Computed values

compound, space group, theory, result
rhombohedral SrMnS2O8, R-3, r2SCAN+U, conduction-band effective mass parallel to the ab plane 0.85 m0; effective electron mass in the c direction 0.91 m0
tetragonal VNbO5, P4/nmm, r²SCAN, conduction-band effective mass parallel to the ab plane 0.68 m0; effective electron mass in the c direction 24 m0
orthorhombic MoPbCsF6, Imma, r2SCAN+U, electron effective mass along the a axis 0.62 m0; effective electron mass in the c direction 1.1 m0; conduction-band effective mass along b 1.4 m0
RbK2VO4, I-42m, r²SCAN, conduction-band effective mass parallel to the ab plane 2.3 m0; effective electron mass in the c direction 5.1 m0